substitutional phosphorus impurity on a host site 0.7 Å below the stepped (211) face of rhodium; rev-vdW-DF2 (remark: this method missed its lab check on pure metals); formation energy of substitutional P at the Rh site relative to PH$_{3}$(g) − 3/2 H$_{2}$(g) and Rh(s): -1.94 eV; E$_{seg}$ (vs. equivalent site 4.5 Å deep, negative when this site is preferred): -1.57 eV
gas-phase reaction ZnMe(NEtMe) → ZnMe + NEtMe; ωB97M-V//PBE0-D3(BJ) (remark: not checked against measurements); bond dissociation enthalpy at 298 K: 292.4 kJ mol⁻¹; reaction free energy at 298 K and 1 bar: 244 kJ mol⁻¹; reaction free energy at 500 K and 1 bar: 209 kJ mol⁻¹; reaction free energy at 700 K and 1 bar: 175 kJ mol⁻¹
CH$_{2}$CHCHCH* + O* → CH$_{2}$CHCHC* + OH* on Ru(10$\bar{1}$1); rev-vdW-DF2 (remark: not checked against measurements); surface reaction energy ΔE, each adsorbate in its own cell: -0.08 eV
gas-phase dissociative ionization e⁻ + AlHMeCl → AlMeCl + H⁺ + 2 e⁻; r²SCAN-D4//ωB97X-D3(BJ) (remark: not checked against measurements); 0 K thermochemical limit for the reaction: 17.00 eV
aqueous half-reaction [Cu(C2H6O7P2)(H2O)3] + e⁻ ⇌ [Cu(C2H6O7P2)(H2O)]⁻ + 2 H2O, ligand, in any protonation state: 1-hydroxyethane-1,1-diphosphonate; PBE0-D3(BJ)/SMD//B3LYP-D4 with no outer waters and a literature proton hydration energy (remark: the same calculation in ωB97M-V/SMD missed its lab check; the method's mean absolute error on like measurements is 0.38 V); E⁰ vs. standard hydrogen electrode: 0.13 V
reaction Ni(EtCp)* → Ni(cyclo[C(CHCH3)CHCHCHCH])* + H* on Ni/Si-terminated NiSi(111); r²SCAN+rVV10//rev-vdW-DF2 (remark: this method puts whole depositions too far uphill); surface reaction energy ΔE, each adsorbate in its own cell: -0.82 eV
zinc blende Al0.75Sc0.25N with P on 8.33% of the anion sites, stress-free, one quasi-random Al36Sc12P4N44 cell; r2SCAN (remark: not checked against measurements); ΔE relative to wurtzite: 108.6 meV per formula unit
GaN, substitutional Zn impurity at the Ga site (Zn$_{Ga}$), total spin moment of 1 μB in the 0 charge state and 0 μB in the -1 charge state; DD-r²SCAN (remark: from an extrapolated curve; such barriers missed their lab check, and real ones can be far lower); E$_{b}$,p (classical, CC diagram, q = -1 before capture): 0.03 eV; Marcus hole-capture barrier, q = -1: 0.00 eV
reconstructed clean β-Ga$_{2}$O$_{3}$(010) surface after adsorption of 15.3 HF molecules per nm², reaction HF(g) → HF(surface, split or whole), A = 1.37 nm² per surface cell; r²SCAN+rVV10 (remark: not checked against measurements; a rebuilt layer, which a real surface needn't reach); average reaction energy from zero to this coverage: -1.46 eV; interval-averaged reaction energy (coverage from 10.2/nm² to the current coverage): -0.84 eV
Ca and Si co-doped wurtzite GaN (16.7% and 16.7% of cation sites, respectively), fully relaxed, single Ga$_{32}$Ca$_{8}$Si$_{8}$N$_{48}$ SQS; r²SCAN+rVV10 (remark: not checked against measurements); a: 3.233 Å; cell length c: 5.205 Å
rhodium adatom on tantalum (110); r²SCAN+rVV10; nearest-neighbor Ta distance at the lowest-energy site: 2.45 Å; perpendicular height over the clean surface's highest atom, in the most favorable site: 1.77 Å; Bader charge q in the most favorable site: -0.99 e; magnitude of the Hirshfeld atomic spin population N↑ − N↓ of the adatom at the minimum-energy site: 0.00 μ_B
overlayer of SiH on Si-terminated TiSi(210) (b < c < a setting), lateral cell area: 0.97 nm²; RPBE//rev-vdW-DF2 (remark: not checked against measurements); average formation energy per adsorbate at a coverage of 1.0 nm⁻², relative to gas-phase SiH$_{4}$ and H$_{2}$: 0.24 eV; average formation energy per adsorbate at a coverage of 4.1 nm⁻², relative to gas-phase SiH$_{4}$ and H$_{2}$: -0.16 eV; average formation energy per adsorbate at a coverage of 6.2 nm⁻², relative to gas-phase SiH$_{4}$ and H$_{2}$: -0.13 eV; average formation energy per adsorbate at a coverage of 8.2 nm⁻², relative to gas-phase SiH$_{4}$ and H$_{2}$: -0.10 eV; average formation energy per adsorbate at a coverage of 10.3 nm⁻², relative to gas-phase SiH$_{4}$ and H$_{2}$: -0.06 eV; average formation energy per adsorbate at a coverage of 12.3 nm⁻², relative to gas-phase SiH$_{4}$ and H$_{2}$: 0.00 eV
bare Mo(110), bis(tert-butylimido)bis(dimethylamido)molybdenum adsorbed on a full inhibitor layer of butanethiol (bound by BuSH → C4H9S* + ½ H2; 5.9 per nm²), less one molecule per cell,, 1.54 nm² cell, gas at 10 Pa; transition-state theory on optB88-vdW//r²SCAN+rVV10 (remark: not checked against measurements; its electronic state is in doubt; with estimated vibrations); log10 of the fractional coverage of physisorbed or chemisorbed intact molecules in equilibrium with the gas at 250 °C, not counting reactions: -6.8
β-Ga$_{2}$O$_{3}$:Si (C2/m, [Si] = 9.5×10²⁰ cm⁻³, on 2.5% of Ga sites), dopants: neutral and periodic, site neighbors: 4 O, lattice: undoped r2SCAN, SOC: off; TASK on r²SCAN geometries (remark: not checked against measurements); relative band velocity at E$_{F}$ (doped/undoped, with the dopant-array band-folding correction): 0.99; unfolded spectral weight at the Fermi level: 99 %; Si character of the band at the Fermi surface: 0.4 %; contribution of the replaced host atom to the band at the Fermi surface before doping: 1.3 %
freestanding monolayer h-BN with Y substituted at the N site; rev-vdW-DF2 (remark: the electrons may not be bound; the same atoms are lower as another defect; such values missed their lab check); acceptor ionization energy (-/0): 3.64 eV; (0/-1) transition level referenced to vacuum: -2.33 eV
an interstitial N2 molecule in amorphous In-Ga-Zn oxide (In:Ga:Zn = 4:1:1), at a site beside a void where it rests at charge 0 as an N2 molecule, with N bonded to no metal, and N bonded to no metal, Fermi level at the conduction band minimum, against N2 gas; HSE06 (remark: a learned potential made the glass; not checked against measurements; without dispersion; one site in one model); E^f (q = 0): 1.48 eV
gas-phase dissociation Mo(NtBu)2Br⁻ → Mo(NtBu)2⁻ + Br; ωB97M-V//ωB97X-D3(BJ) (remark: not checked against measurements); reaction energy for dissociation at 0 K: 4.46 eV
cubic Laves phase Ni$_{2}$Zr, r2SCAN lattice parameters and atomic positions; PBEsol (remark: the lattice has imaginary phonons at 295 K in one or more functionals); G/A (ballistic) across (001): 0.747 ×10¹⁵ S/m²; G/A (ballistic) across (110): 0.774 ×10¹⁵ S/m²; G/A (ballistic) across (111): 0.786 ×10¹⁵ S/m²
Ge-substituted ZrO$_{2}$ (monoclinic, P21/c) with a Ge cation fraction of 3.12%, fully relaxed, single Zr$_{31}$GeO$_{64}$ SQS; r²SCAN+rVV10 (remark: not checked against measurements); bulk modulus (Voigt–Reuss–Hill average): 178 GPa; G$_{H}$: 86 GPa
molybdenite (MoS$_{2}$) [P6$_{3}$/mmc, no. 194], substitutional O impurity at the S site paired with a substitutional Cl impurity at the S site (O$_{S}$–Cl$_{S}$), 2H polytype, at the measured lattice, charge +1, atom: O with 3 Mo at 2.05 Å, part of the defect; r²SCAN ΔSCF (remark: such values missed their lab check); O 1s core-level shift with respect to O_S in the 0 charge state: 0.58 eV; initial-state O 1s binding-energy shift with respect to the O_S defect with charge 0: 0.55 eV; final-state contribution to the O 1s core-level shift relative to O on the S site in charge state 0: 0.03 eV
non-crystalline Si$_{3}$N$_{4}$ with 4.3 surface NH$_{2}$ and 4.3 surface NH per square nanometer, reaction N-H* + Hf(NEtMe)4 → N-Hf(NEtMe)3* + HNEtMe (Hf(NEtMe)4 = tetrakis(ethylmethylamido)hafnium) at a full inhibitor layer of acetic acid (bound by AcOH + NH2* → C2H3O2* + NH3; 4.3 per nm²), less one molecule per cell,, at a gas pressure of 10 Pa, in a 1.16 nm² simulation cell; transition-state theory on HSE06-D3(BJ)//r²SCAN+rVV10 (remark: not checked against measurements; its edge-sharing tetrahedra may be unusually reactive; one patch of a glass that a learned potential made; the slab has a lower form; with estimated vibrations); log10 k$_{r}$ (reverse reaction, k$_{r}$ in s⁻¹) at 250 °C: 12.5; log10 of the probability of reaction per gas-surface collision at 250 °C: -11.8
the gas-phase ligand exchange Ni(tmeda)Cl2 + AlH(CH3)2 → NiH(tmeda)Cl + Al(CH3)2Cl, tmeda: tetramethylethylenediamine; PW6B95-D3(BJ)//ωB97X-D3(BJ) (remark: not checked against measurements; a ground state's spin is unsure); ΔH$_{r}$(T = 298 K): -1.0 kJ mol⁻¹
Hf(NEtMe)4 adsorbed on bare Cu(111), molecular adsorbate, areal density 0.67 nm⁻²; r²SCAN+rVV10 (remark: this method missed its lab check); E$_{ad}$ (negative values indicate attraction to the surface): -1.93 eV
a free-standing (110) film of 6 cation layers cut from tetragonal (P42/nmc) Hf0.5Zr0.5O2, indexed on a 3.6 × 3.6 × 5.2 Å cell, Hf and Zr in alternate planes, with 1 HCl taken up on each face per 26 Å² cell; PBEsol on r²SCAN+rVV10 geometries (remark: not checked against measurements; it may have no barrier to the lower form; only metastable); surface energy (mean of both faces, relative to the crystal and free HCl at 0 K): 0.8 J m-2; ΔE vs. bulk m-phase (P21/c) and free HCl at 0 K: 324.6 meV per cation; binding energy per adsorbed HCl relative to the pristine film (negative for favorable binding): -1.741 eV